First-principles data

| compound | space group | system | method | remark | result |
|---|---|---|---|---|---|
| Fe2Pd3CuAl6 | P4/mmm | - | r²SCAN | - | formation energy per atom -0.56 eV per atom |
| LuMgTiH$_{7}$ | P$\bar{3}$, No. 147 | - | r2SCAN+rVV10 | - | cell volume per atom 8.2 A^3/atom |
| Ti3Cr3GaGe2 | Pnma | - | r²SCAN | - | shear modulus G 76 GPa; elastic modulus 185 GPa |
| Ti4MnGaAl2 | P4/mmm | - | r²SCAN | - | maximum local magnetic moment 3.62 μ_B; magnetisation μ$_{0M}$ 0.01 T; magnitude of the spin polarization at the Fermi level 33 %; min(E$_{non}$-FM) − E$_{FM}$ 60 meV per magnetic atom |
| La$_{2}$WO$_{5}$(O$_{2}$) | P3, No. 143 | - | r2SCAN+rVV10 | - | crystallographic density D$_{x}$ 7.06 g/cm^3; E$_{compound}$ − E$_{competing}$ phases 57 meV per atom; crystal binding energy relative to isolated atoms 6.62 eV per atom |
| Ni9Ge | Cmmm | - | r²SCAN | - | formation energy per atom -0.07 eV per atom |
| Nb$_{3}$V$_{2}$O$_{8}$ | P$\bar{1}$, No. 2 | - | r²SCAN | the magnetic order is undecided | maximum local magnetic moment 1.84 μ_B; magnetisation μ$_{0M}$ 0.08 T; min(E$_{non}$-FM) − E$_{FM}$ -133 meV per magnetic atom |
| Th$_{2}$COTe | I$\bar{4}$m2, No. 119 | - | r2SCAN+rVV10 | - | crystallographic density D$_{x}$ 9.30 g/cm^3; E$_{compound}$ − E$_{competing}$ phases -34 meV per atom; crystal binding energy relative to isolated atoms 7.20 eV per atom |
| Sn | P$\bar{4}$m2, No. 115 | - | r2SCAN+rVV10 | - | total magnetic moment per atom 0.00 μB per atom |
| Ti$_{5}$FeSb$_{3}$ | P6$_{3}$/mcm, No. 193 | - | r²SCAN | - | energy gain ΔE of the spin-spiral (SS) state vs. the lowest collinear state 0.0 meV per magnetic atom; spin-spiral twist rate q 0 ° per nm; deviation from collinearity of the nearest mutually rotated spins in the spin spiral 0.00 ° |
| Ti$_{7}$B$_{10}$C$_{2}$ | Immm, No. 71 | - | r²SCAN | - | cell volume per atom 8.7 A^3/atom |
| Rh3Ge7 | Im-3m | start: HSE06 | G₀W₀@HSE06 with spin-orbit coupling | - | energy margin of the class assignment at the G0W0 level 0.65 eV; E$_{inv}$ (G0W0, negative for inverted bands) -0.65 eV; lasting inversion energy from one-shot GW -0.65 eV |
| RbFe$_{3}$O$_{5}$ | Fm$\bar{3}$, No. 202 | - | r2SCAN+U | - | noncollinear (NCL) energy gain ΔE vs. the lowest collinear (CL) state 7.8 meV per magnetic atom; non-collinear energy gain ΔE at fixed cell and atomic positions 9.5 meV per magnetic atom; energy lowering from the most stable planar or collinear to a non-coplanar spin structure 2.3 meV per magnetic atom; stabilization energy of the most stable spin configuration found, collinear or not, relative to the trial's own configuration 7.9 meV per magnetic atom; relative spin angle θ for the closest neighbors that are not collinear 146 °; net moment per magnetic atom from an unconstrained noncollinear calculation 0.00 μ_B |
| Ba$_{3}$MoOSe$_{4}$ | C2/m, No. 12 | - | r²SCAN | - | crystallographic density D$_{x}$ 5.21 g/cm^3; E$_{compound}$ − E$_{competing}$ phases 69 meV per atom; crystal binding energy relative to isolated atoms 4.75 eV per atom; density of states at the Fermi level 0.10 per eV per atom |
| NiSb$_{2}$Te$_{5}$ | P$\bar{3}$m1, No. 164 | - | r2SCAN+rVV10 | - | formation energy per atom -0.12 eV per atom |
| BaSnNbN$_{3}$ | I4mm, No. 107 | - | r²SCAN | - | crystallographic density D$_{x}$ 5.48 g/cm^3; E$_{compound}$ − E$_{competing}$ phases 89 meV per atom; crystal binding energy relative to isolated atoms 5.15 eV per atom |